{"compound": "additional N atom in a-TaN", "system": "in the deepest energy well of each simulation box, averaged over boxes", "method": "r²SCAN", "remark": "a most stable site has a host atom moved to another place, and a lower one may have been missed; a learned potential made the glass", "distance from N to the nearest host atom [Å]": 2.09, "coordination number of N": 5.3}
{"compound": "an extra N atom in amorphous WN", "system": "mean over cells, at the most stable site", "method": "r²SCAN", "remark": "a learned potential made the glass", "distance from N to the nearest host atom [Å]": 2.00, "coordination number of N": 4.3}